free pair of neutral scandium and rhodium atoms, zero of energy at infinitely separated atoms, lowest electronic state obtained by scalar-relativistic LDA (remark: not checked against measurements) → pair potential V(r) at r = 0.25 Å 9757.6 eV, pair potential V(r) at r = 0.3 Å 6498.7 eV, pair potential V(r) at r = 0.35 Å 4360.6 eV, pair potential V(r) at r = 0.4 Å 3037.7 eV, pair potential V(r) at r = 0.45 Å 2184.9 eV, pair potential V(r) at r = 0.5 Å 1609.0 eV
an isolated pair of neutral Mo and Ir atoms, lowest electronic state found, relative to the separate atoms by scalar-relativistic ωB97M-V (remark: not checked against measurements) → pair potential V(r) at r = 0.8 Å 663.4 eV, pair potential V(r) at r = 0.9 Å 391.9 eV, pair potential V(r) at r = 1 Å 234.2 eV
free pair of neutral zinc and zirconium atoms, zero of energy at infinitely separated atoms, lowest electronic state obtained by scalar-relativistic Hartree-Fock (remark: not checked against measurements) → pair potential V(r) at r = 0.7 Å 572.3 eV, pair potential V(r) at r = 0.8 Å 332.2 eV, pair potential V(r) at r = 0.9 Å 204.2 eV, pair potential V(r) at r = 1 Å 130.8 eV, pair potential V(r) at r = 1.1 Å 86.02 eV, pair potential V(r) at r = 1.2 Å 57.58 eV
an isolated pair of neutral P and Y atoms, lowest electronic state found, relative to the separate atoms by scalar-relativistic MP2 (remark: not checked against measurements; less sure, as one determinant describes the pair poorly) → pair potential V(r) at r = 1.4 Å 20.81 eV
an isolated pair of neutral Sc and Co atoms, lowest electronic state found, relative to the separate atoms by scalar-relativistic Hartree-Fock (remark: not checked against measurements) → pair potential V(r) at r = 0.5 Å 1052.4 eV, pair potential V(r) at r = 0.6 Å 541.2 eV, pair potential V(r) at r = 0.7 Å 289.5 eV, pair potential V(r) at r = 0.8 Å 164.8 eV, pair potential V(r) at r = 0.9 Å 99.13 eV, pair potential V(r) at r = 1 Å 61.72 eV
free pair of neutral silver and gold atoms, zero of energy at infinitely separated atoms, lowest electronic state obtained by scalar-relativistic CCSD(T) (remark: not checked against measurements) → pair potential V(r) at r = 1.5 Å 33.83 eV, pair potential V(r) at r = 1.6 Å 21.15 eV, pair potential V(r) at r = 1.8 Å 7.105 eV, pair potential V(r) at r = 2 Å 1.101 eV, pair potential V(r) at r = 2.2 Å -1.269 eV, pair potential V(r) at r = 2.4 Å -2.025 eV
free pair of neutral zinc and indium atoms, zero of energy at infinitely separated atoms, lowest electronic state obtained by scalar-relativistic CCSD(T) (remark: not checked against measurements) → pair potential V(r) at r = 2.4 Å 0.135 eV, pair potential V(r) at r = 2.6 Å -0.094 eV
an isolated pair of neutral V and Ni atoms, lowest electronic state found, relative to the separate atoms by scalar-relativistic LDA (remark: not checked against measurements) → pair potential V(r) at r = 0.5 Å 1093.2 eV, pair potential V(r) at r = 0.6 Å 555.4 eV, pair potential V(r) at r = 0.7 Å 301.3 eV, pair potential V(r) at r = 0.8 Å 172.7 eV, pair potential V(r) at r = 0.9 Å 100.8 eV, pair potential V(r) at r = 1 Å 57.91 eV
free pair of neutral sodium and calcium atoms, zero of energy at infinitely separated atoms, lowest electronic state obtained by scalar-relativistic LDA (remark: not checked against measurements) → pair potential V(r) at r = 1.5 Å 9.958 eV, pair potential V(r) at r = 1.6 Å 7.164 eV, pair potential V(r) at r = 1.8 Å 4.017 eV, pair potential V(r) at r = 2 Å 2.461 eV, pair potential V(r) at r = 2.2 Å 1.568 eV, pair potential V(r) at r = 2.4 Å 0.898 eV
an isolated pair of neutral P and Sb atoms, lowest electronic state found, relative to the separate atoms by scalar-relativistic LDA (remark: not checked against measurements) → pair potential V(r) at r = 1.3 Å 34.53 eV, pair potential V(r) at r = 1.4 Å 21.36 eV, pair potential V(r) at r = 1.5 Å 12.07 eV, pair potential V(r) at r = 1.6 Å 5.626 eV, pair potential V(r) at r = 1.8 Å -1.571 eV, pair potential V(r) at r = 2 Å -4.331 eV
an isolated pair of neutral Sn and Re atoms, lowest electronic state found, relative to the separate atoms by scalar-relativistic MP2 (remark: not checked against measurements) → pair potential V(r) at r = 1 Å 291.1 eV
free pair of neutral vanadium and rhenium atoms, zero of energy at infinitely separated atoms, lowest electronic state obtained by scalar-relativistic MP2 (remark: not checked against measurements; lacks spin-orbit coupling, which matters here; far from CCSD(T), as second order isn't enough) → pair potential V(r) at r = 1.2 Å 33.54 eV, pair potential V(r) at r = 1.3 Å 13.83 eV, pair potential V(r) at r = 1.4 Å 1.762 eV, pair potential V(r) at r = 1.5 Å -5.415 eV, pair potential V(r) at r = 1.6 Å -9.267 eV